DFT results

Formula & Space group & Theory & Remark & Cross-section at the first peak of the N K edge by the Bethe-Salpeter equation [Mb] \\
\hline
ZnCN$_2$ & I$\bar{4}$2d & the Bethe-Salpeter equation for an X-ray absorption spectrum (on r2SCAN's bands) & - & 3.71 \\
cristobalite-type PON & I2$_1$2$_1$2$_1$ & the Bethe-Salpeter equation for an X-ray absorption spectrum (on r2SCAN's bands) & - & 2.82 \\
Li$_6$WN$_4$ & P4$_2$/nmc & the Bethe-Salpeter equation for an X-ray absorption spectrum (on r2SCAN's bands) & - & 2.90 \\
Sr2NCl & R-3m & the Bethe-Salpeter equation for an X-ray absorption spectrum (on r2SCAN's bands) & - & 2.99 \\
Hf$_2$ZrN$_4$ & Cmcm & the Bethe-Salpeter equation for an X-ray absorption spectrum (on r2SCAN's bands) & at one of N's 3 sites & 1.70 \\
HoO(NO3) & Aem2 & the Bethe-Salpeter equation for an X-ray absorption spectrum (on r2SCAN's bands) & - & 7.11 \\
PrNHCl & Pnma & the Bethe-Salpeter equation for an X-ray absorption spectrum (on r2SCAN's bands) & - & 2.47 \\
Cd(NH$_2$)I & Pmma & the Bethe-Salpeter equation for an X-ray absorption spectrum (on r2SCAN's bands) & - & 2.57 \\
S2N2 & P21/c & the Bethe-Salpeter equation for an X-ray absorption spectrum (on r2SCAN's bands) & - & 3.43 \\